DFT results

AgBr4FeNa (P2/m) | WC (remark: doubtful: it includes the strain energy of another functional's geometry) | ΔH_mix relative to Ag2FeBr4 (Cmmm) and Na2FeBr4 (Cmmm): 9.649 meV atom⁻¹
BaHfO8Sb2 (C2/m) | r2SCAN meta-GGA | softest optical mode frequency at q = 0 (negative if unstable): -28.65 cm^-1 | mean high-frequency relative permittivity: 3.324 | direction-averaged n(0): 1.823
La2LiZnSi2 (P-6m2) | MS2 | density of electronic states g(E) within roughly 0.2 eV on either side of the Fermi level: 0.580 states/eV per atom
CoNiW2 (Pmm2) | DFT (PBEsol) | E_form: 0.01 eV/atom
AlGa2N4Y (Pmm2) | TASK | harmonic mean of the directional hole effective masses: 2.041 m₀
Ba2CaNbO6 (C2/m) | MACE-MPA-0 (machine-learned potential) | E_form: -2.83 eV/atom
FeCo4Mn (P3m1) | SevenNet-l3i5 (machine-learned potential) | E_form: 0.08 eV/atom
Al2CuIr (P-6m2) | MACE-MPA-0 (machine-learned potential) | K0: 141 GPa
PbSe2Sr4Te3 (Cm) | r2SCAN+rVV10 | harmonic mean of the directional hole effective masses: 0.291 m₀
Ba3O2S7Sc2Zr (C2/m) | r2SCAN meta-GGA (remark: doubtful: the cell and its end members may not have kept one structure) | ΔH_mix relative to Ba3Sc2ZrO9 (P-3m1) and Ba3Sc2ZrS9 (P-3m1): -53.18 meV atom⁻¹
ordered Hf0.5Zr0.5S2 (P2/m) | r2SCAN+rVV10 | E_form: -1.88 eV/atom
CsSbTe2 (R3m) | r2SCAN meta-GGA (remark: doubtful) | harmonic mean of the directional hole effective masses: 1.420 m₀